Simulation summary

Crystal	Space group	Method	Result
C₄H₃ClO₄	P2₁/c	r2SCAN+rVV10	electron effective mass at 2° from [101] 5.5 m0; electron effective mass along a direction 27° from [100] 11 m0; me*[010] 14 m0
C18H10F2N2O	P-1	r2SCAN+rVV10	2p orbital population per C atom (occupied states) 2.7; barycentre of the filled part of the C 2p band referenced to the valence band edge Ev -4.92 eV; 1s orbital population per H atom (occupied states) 0.7; barycentre of the filled part of the H 1s band referenced to the valence band edge Ev -5.75 eV; 2p orbital population per O atom (occupied states) 4.3; barycentre of the filled part of the O 2p band referenced to the valence band edge Ev -5.67 eV